Calculated properties

| Formula | Symmetry | System | Method | Remark | Result |
|---|---|---|---|---|---|
| V_O–Cl complex near the m-HfO2(001)/a-SiO2 interface | - | 0.2 Å into the monoclinic HfO2 from interface 1 | HSE06 | one site in one model; the defect moves or rebonds away from this site; includes a wider rearrangement of the stack; its depth differs with its charge; this method missed its lab check | transition level above valence band of monoclinic HfO2 (+1/-1) 4.38 eV |
| formation of 2 carbon adatoms from surface-bound C2 on the aluminum/ruthenium-terminated (110) facet of RuAl | - | - | r2SCAN+rVV10//rev-vdW-DF2 | not checked against measurements; the slab's lower magnetic state isn't used | reaction energy (each species adsorbed separately) -0.88 eV |
| reaction RuO(EtCp)* → Ru(EtCp)* + O* on Ru(10-15) precovered with 11.8 O per nm² | - | 1.35 nm² cell | rev-vdW-DF2 | this method missed its lab check on clean surfaces' barriers; the layer rearranges into a higher form than its reference, and a lower one may exist; the search may have missed a lower arrangement of the layer | activation barrier from the adsorbed reactant 0.98 eV |
| gaseous TaF2Cl2 | - | name: dichlorodifluorotantalum | binary-encounter-Bethe (BEB) theory on G0W0 levels//ωB97X-D3(BJ) | not checked against measurements | total electron-impact ionization cross section at 70 eV 13.0 Å²; total electron-impact ionization cross section at 100 eV 12.9 Å²; total electron-impact ionization cross section at 200 eV 10.6 Å²; total electron-impact ionization cross section at 500 eV 6.44 Å²; total electron-impact ionization cross section at 1000 eV 3.96 Å² |
| interstitial carbon near the interface between nitrided SiO2 and 4H-SiC(11-20) | - | 0.9 Å into the amorphous SiO2 from interface 2, bonded to 1 N at charge +2, bonded to 1 H + 1 O + 2 Si at charge -2 | HISS | one site in one model; includes a wider rearrangement of the stack; the defect moves or rebonds away from this site; the same calculation in HSE06 missed its lab check | effective correlation energy U (charge -1) 1.00 eV |
| CuAl2 | I4/mcm | randomly placed Ta atoms on Al sites, 6.2 per 100 lattice sites, or 9% of the Al sites, atoms at rest, averaged over directions | PBEsol + Kubo-Greenwood | - | residual resistivity 73.1 μΩ cm; residual resistivity per defect concentration 12 μΩ cm per % of sites |
| (0001) face of beta-Si3N4 carrying 6.0 NH2 and 6.0 NH groups per square nanometer | - | etch step (*N)2(*NH)SiBr + H2O(g) → (*N)2(*NH)Si(OH) + HBr(g) (H2O replacing Br), 1.50 nm² cell | HSE06-D3(BJ)//r2SCAN+rVV10 | r2SCAN+rVV10 missed its lab check on barriers; the saddle may be that of another motion | activation barrier (from the adsorbed state) 1.58 eV; transition-state energy (relative to the separated reactants) 1.10 eV; reverse barrier (from the adsorbed products) 1.41 eV |
| the reaction Hf(cyclo[C(CH2)CHCHCHCH])(CH3O)(MeCp)(CH3)* → Hf(CH3O)(MeCp)(CH3)* + cyclo[C(CH2)CHCHCHCH]* on Si-terminated HfSi(210) (axes b < c < a) | - | - | optB88-vdW//rev-vdW-DF2 | this method puts whole depositions too far uphill; an adsorbate's ring lies on the surface, and has nearly left its metal | reaction energy (each species adsorbed separately) -0.84 eV |
| the gas-phase silylation Rh(CH2CHCH2)3 + Si2Cl6 → Rh(CH2CHCH2)2(SiCl3) + SiCl3CH2CHCH2 | - | - | r2SCAN-D4//ωB97X-D3(BJ) | not checked against measurements; part of the path wasn't followed, so the barrier may be higher | activation enthalpy at 298 K (from separated reactants, singlet path) 136.0 kJ/mol |
| 4H-SiC | P63mc | interstitial C next to interstitial O, net spin 1 μB at charge -1 and 0 μB at charge -2 | HSE06 | such barriers missed their lab check, and real ones can be far lower | classical capture barrier from the configuration-coordinate curves (electron capture at charge -1) 0.19 eV; Marcus capture barrier (electron capture at charge -1) 0.08 eV; Marcus capture barrier (hole capture at charge -2) 1.82 eV |
| reaction MoO2(acac)2* → MoO2(CH3C(O)CHC(CH2)O)(acac)* + H* on Mo(321) precovered with 5.4 Al per nm² | - | 1.67 nm² cell, acac: acetylacetonate | harmonic transition-state theory on rev-vdW-DF2 | this method missed its lab check on clean surfaces' barriers; may be too fast, as any rise to the separated fragments isn't counted | log10 of the forward rate constant in s⁻¹ (200 °C) 12.3; log10 of the forward rate constant in s⁻¹ (300 °C) 12.4; log10 of the forward rate constant in s⁻¹ (400 °C) 12.5; log10 of the reaction probability per collision from the gas (300 °C) 0.0 |
| cubic gold dialuminide | Fm-3m | scandium impurity atoms dissolved, rich limits set by the pure elements or spontaneous vacancies, ignoring other compounds | optB86b-vdW on r2SCAN geometries | the same calculation in r2SCAN missed its lab check | equilibrium activation energy of diffusion by Al vacancies, from its most stable site (Au-rich) 1.89 eV; equilibrium activation energy of diffusion by Al vacancies, from its most stable site (Al-rich) 2.55 eV |
| cubic ScAl | Pm-3m | tantalum impurity atoms dissolved, rich limits set by the pure elements or spontaneous vacancies, ignoring other compounds | r2SCAN | this method missed its lab check; this route is in doubt | equilibrium activation energy of diffusion by Al vacancies, from its most stable site (Sc-rich) 3.50 eV; equilibrium activation energy of diffusion by Al vacancies, from its most stable site (Al-rich) 4.66 eV |
| alpha-gallium mononitride | - | Zn_Ga-Fe_Ga associate, charge -1, spin 5/2, about Cs symmetry, nucleus: Ga with 4 N at 1.94 to 1.95 Å, 3.19 Å from the atom with the most spin, mean of 2 alike, the higher in isotropic coupling's size of 2 such | HSE06 | - | quadrupole coupling eQVzz/h of ⁶⁹Ga 1.43 MHz; field-gradient asymmetry η 0.27; net spin on the atom (in its Voronoi cell) 0.008 electrons; net s spin on the atom (in its PAW sphere) 0.002 electrons; net p spin on the atom (in its PAW sphere) 0.004 electrons; net d spin on the atom (in its PAW sphere) 0.003 electrons |
| gas-phase dissociative electron attachment e⁻ + MoCpMe(CO) → MoMe(CO) + Cp⁻ | - | - | CCSD(T)//ωB97X-D3(BJ) | not checked against measurements; some of this molecule's thresholds have a large triples correction; a ground state's spin is unsure | thermochemical threshold energy at 0 K 2.26 eV |
| α-cristobalite SiO2(101) with 4.9 single silanols per nm² | - | band of the Hf-O stretch of O bonded to Hf and O (mixed with the bend of OH bonded to Hf and Si; 2 modes per cell) at the reacting site after the step O-HfCl3* + H2O2 → O-HfCl2(OOH)* + HCl (earlier: HfCl4 binds at O-H and loses Cl as HCl), 1.6 nm² cell | HSE06-D3(BJ) | the product may have lower forms | mean length of the stretching bonds 2.036 Å |
| amorphous oxide of In and Ga in the atomic ratio 3:1 | - | In atom (with a share of the trapped electrons; neighbours O at 2.18, 2.23, 2.25, 2.26 and 2.34 Å; nearest metal In at 2.78 Å; 1.97 Å from the defect) at an O vacancy with one H 2.3 Å away (charge -1; as H on metal; the missing O was bonded to 3 In; the metals nearest to the vacant site are In at 1.3 Å, In at 2.0 Å, In at 2.5 Å, In at 3.7 Å and In at 3.8 Å) | HSE06 on r2SCAN geometries | such values missed their lab check, which had only other elements; a learned potential made the glass; the structure isn't a minimum in HSE06; it may ionize in a larger cell; metals trap two of the electrons, and in HSE06 such forms are almost never as stable as charge +1 | quadrupole coupling C_Q of ¹¹⁵In -193 MHz; field-gradient asymmetry η 0.79 |
| Me3SiH adsorption on bare Ta(110) | - | coverage 0.81 per nm², intact | r2SCAN+rVV10 | at best metastable, as a reacted form is lower in r2SCAN+rVV10 | shortest bond from adsorbate H to surface Ta 1.95 Å; largest change in Si-H bond length on adsorption 0.050 Å; largest change in Si-C bond length on adsorption -0.011 Å |
| (210) cubic zirconium(IV) carbide surface | Fm-3m | 15.8 Å slab, with a stepped cut in a cell of 4.71 × 10.54 Å, for the outermost C atom | r2SCAN | - | Bader charge -1.82 e; shortest C-Zr distance 2.212 Å |
| clean Cu(111) | - | band of the antisymmetric Mo-O stretch of O bonded to Cu and Mo (one mode per cell) at the reacting site after the step MoO2Cl2 → MoO2Cl* + Cl*, 0.9 nm² cell | rev-vdW-DF2 | such values missed their lab check in r2SCAN+rVV10; the product may have lower forms | harmonic wavenumber 830 cm-1 |
| the aqueous cleavage of the Si-O bond of Si(OH)3-OAs(OH)2 (a cluster model of arsenic-doped oxide) by HF with HCl | - | 3 further explicit waters, etchant at 1 mol/L, its parts already together, associative path | r2SCAN-D4/SMD//B3LYP-D4 | this method missed its lab check | Gibbs energy of the product complex relative to the separated reactants (25 °C) -15.4 kJ/mol |
| wet chemical oxidation of the Ge-Si bond in SiGe (cluster model Ge(SiH3)(OH)2-SiH3) by aqueous H2O2 | - | 1 further explicit water, etchant at 1 mol/L, multistep oxidation | ωB97M-V/SMD//B3LYP-D4 | this method missed its lab check; no saddle was found, so a constrained structure stands in for it; in ωB97M-V/SMD it lies below a neighboring minimum, so is no barrier from that side | Gibbs energy of the second transition state relative to the separated reactants (Ge-Si breaks, 25 °C) 87.5 kJ/mol |
| subsurface interstitial Cl under the Rh(111) surface | - | 1.8 Cl atoms/nm², most stable site 2.15 to 4.3 Å deep | BEEF-vdW on rescaled rev-vdW-DF2 geometries | the same calculation in rev-vdW-DF2 missed its lab check on pure metals; metastable, as a structure with a displaced host atom lies over 1 eV lower | absorption energy (Cl taken from gaseous HCl minus ½ H2, negative if exothermic) 6.07 eV; energy relative to Cl on the surface 7.16 eV |
| 2 H at a regular Ge–Ge bond near the interface of GeO2 on Ge(001) [model 2] | - | 0.0 Å into the Ge from interface 1 | HSE06 | one site in one model; a metastable level; the passivant doesn't stay bonded at the defect; the defect moves or rebonds away from this site; this method missed its lab check | transition level above valence band of Ge (+2/+1) 0.11 eV |